DFT results

We ran RPBE//rev-vdW-DF2 on Mo(NH2)Cl2* + H* → Mo(NH2)Cl* + HCl* on the Mo/N-terminated β-Mo2N(001) surface (remark: this method puts whole depositions too far uphill; the program warned about an electronic state) and found that its reaction energy with each species adsorbed separately is 1.59 eV.
When bond scission in MoOCl2* yielding MoOCl* + Cl* on hexagonal MoSi2(10-11) terminated by Si atoms is calculated with RPBE//rev-vdW-DF2 (remark: this method puts whole depositions too far uphill), the reaction energy with each species adsorbed separately is 0.12 eV.
We ran rev-vdW-DF2 on CHOH(a) → COH(a) + H(a) on NiSi(111)-Ni/Si (remark: not checked against measurements) and found that its reaction energy with each species adsorbed separately is 0.21 eV.
When the reaction [C4H7O2]* + Hf(NMe2)4 → NMe2* + [C4H7O2]Hf(NMe2)3 (Hf(NMe2)4 = tetrakis(dimethylamido)hafnium) at a full inhibitor layer of butanoic acid (bound by nPrCOOH + OH* → C4H7O2* + H2O; 3.4 per nm²) on amorphous SiO2 with 4.1×10¹⁴ OH/cm² (in-plane cell area 1.45 nm²) is calculated with HSE06-D3(BJ)//r²SCAN+rVV10 (remark: not checked against measurements; one patch of a glass that a learned potential made; the separated products may be too high; the slab has a lower form), the ΔE_rxn (separated reactants → separated products) is -0.27 eV.
We ran optB88-vdW//rev-vdW-DF2 on *MoO2Br2 → *MoOBr2 + *O over Mo(110) (remark: this method puts whole depositions too far uphill) and found that its reaction energy with each species adsorbed separately is -0.09 eV.
When the reaction Si-H* + aniline → Si-NHPh* + H2 on Si(100)(2×1) saturated with one NH2/H pair per dimer (all NH2 on one side of the row) (in-plane cell area 1.18 nm²) is calculated with r²SCAN+rVV10 (remark: not checked against measurements), the ΔEr for forming the adsorbed products from the non-interacting reactants is -0.56 eV, the ΔE_rxn (separated reactants → separated products) is -0.52 eV and the by-product desorption energy is 0.05 eV.
We ran r²SCAN+rVV10//rev-vdW-DF2 on the reaction SiCl2* → SiCl* + Cl* on Rh(111) precovered with 15.9 Si per nm² (1.01 nm² cell) (remark: not checked against measurements; the slab's lower magnetic state isn't used) and found that its reaction energy with each species adsorbed separately is 0.00 eV.
When the etch step SOCl2(g) → Cl (on 1 Si) + SOCl (on 1 N and 1 Si) (SOCl2 breaking its S-Cl bond) on β-Si3N4(0001) (clean surface) (A_cell = 1.50 nm²) is calculated with RPBE//r²SCAN+rVV10 (remark: not checked against measurements; the surface is metastable, as it has a lower form), the product energy relative to the separated reactants is -2.65 eV.
When the reaction SiMe3(NEt2) → SiMe3* + NEt2* (SiMe3(NEt2) = (diethylamino)trimethylsilane) on clean (110) facet of W (in-plane cell area 1.13 nm²) is calculated with optB88-vdW//r²SCAN+rVV10 (remark: not checked against measurements), the annealed-surface reaction energy, separated reactants to adsorbed products is -1.94 eV.
When the reaction O-[C5H13O2Si]* + Hf(NMe2)4 → O-Hf(NMe2)3* + [C5H13O2Si]NMe2 (Hf(NMe2)4 = tetrakis(dimethylamido)hafnium) at a full inhibitor layer of trimethoxy(propyl)silane (bound by Si(nPr)(OMe)3 + H* → SiC5H13O2* + CH4O; 1.6 per nm²) on amorphous Ta2O5 with 4.7×10¹⁴ OH/cm² (in-plane cell area 1.27 nm²) is calculated with ωB97M-V//r²SCAN+rVV10 (remark: not checked against measurements; one patch of a glass that a learned potential made; other bonds change too; the separated products may be too high; the slab has a lower form), the ΔE_rxn (separated reactants → separated products) is 0.06 eV.
We ran optB88-vdW//rev-vdW-DF2 on the reaction Ti(N(CH3)2)3(Cp)* → Ti(N(CH3)2)3* + (Cp)* on Si-terminated C54-TiSi2(111) (remark: this method puts whole depositions too far uphill; the surface itself rearranges) and found that its reaction energy with each species adsorbed separately is -0.25 eV.
We ran RPBE//rev-vdW-DF2 on *SiOH → *OH + *Si over Ru(10-15) (remark: not checked against measurements) and found that its reaction energy with each species adsorbed separately is 0.08 eV.